Computed values

GaAuS₂ in No. 122 by HSE06 hybrid DFT => calculated smallest valence-to-conduction band separation at the same k-point 1.01 eV, calculated band-gap energy (incl. SOC) 0.89 eV, calculated lowest direct bandgap including spin-orbit interaction 0.89 eV
IrRhSb₆ in No. 12 by r²SCAN+rVV10 => rhodium electric field gradient (Vzz) -2.30 ×10²¹ V/m², asymmetry parameter η of the Rh EFG tensor 0.05
ZrNbB2 in Amm2 by r2SCAN meta-GGA => zirconium electric field gradient (Vzz) -2.31 ×10²¹ V/m², asymmetry parameter η of the Zr EFG tensor 0.53, magnitude of CQ(Zr) 9.82 MHz, highest-frequency Zr NQR line 2.81 MHz, niobium electric field gradient (Vzz) -5.38 ×10²¹ V/m², asymmetry parameter η of the Nb EFG tensor 0.09
PdTi₃C in No. 140 by r2SCAN meta-GGA => worst-axis ρ0λ 24.2 ×10⁻¹⁶ Ω m²
Zn₂Cu₂Eu₃P₄ in No. 164 by HSE06 hybrid DFT => calculated band gap in one spin channel 0.80 eV
C₄H₇N₈NaO₃ in No. 2 by r²SCAN+rVV10 => H 1s orbital occupancy per atom 0.4, barycentre of the filled part of the H 1s band referenced to the valence band edge Ev -7.05 eV
IrRu₂Y₃ in No. 123, Mössbauer hyperfine parameters of 99Ru by r2SCAN meta-GGA => isomeric shift of ruthenium referred to Ru metal -0.20 mm/s, ruthenium nuclear quadrupole coupling e²Qq 0.07 mm/s
PbSnAt4 in P2/m by r²SCAN+rVV10 => Bader partial charge averaged over Pb sites 0.85 e, Bader partial charge averaged over Sn sites 0.81 e, Bader partial charge averaged over At sites -0.42 e
Mn(SO4)2 in C2/m by r²SCAN+U+rVV10 => elastic constant C11 20.3 GPa, elastic constant C12 14.8 GPa, elastic constant C13 7.2 GPa, elastic constant C22 19.8 GPa, elastic constant C23 14.0 GPa, elastic constant C33 177 GPa
C6H18Si2Te in C2/c by HSE06 hybrid DFT => calculated Eg 4.92 eV
SrBa₂Si₆O₁₂N₂ in No. 147 by r2SCAN meta-GGA => elastic constant C11 181 GPa, elastic constant C12 63.7 GPa, elastic constant C13 37.2 GPa, elastic constant C33 118 GPa, elastic constant C44 45.1 GPa, elastic constant C14 12.9 GPa
La2Ni9Si in Cmmm by r2SCAN meta-GGA => Bader volume averaged over La sites 19.0 Å3, Bader volume averaged over Ni sites 12.9 Å3, Bader volume averaged over Si sites 14.1 Å3